DFT results

| compound | system | theory | remark | shortest O–Mo bond length [angstrom] | longest O-Mo bond distance [angstrom] | O–Ti(ads) bond length [angstrom] |
|---|---|---|---|---|---|---|
| p(2×1)-O/Mo(110) (0.5 ML, threefold hollow) | surface O atom (bonded to 3 Mo, and to Ti of the adsorbate; 0.1 Å above the adsorbate-free surface's top heavy atom; one of 2 alike) beside intact adsorbed TiCl4, coverage 0.89 per nm² | r²SCAN+rVV10 | partly dissociated, with a bond stretched by over 18%; at best metastable, as a reacted form is lower | 2.05 | 2.19 | 2.08 |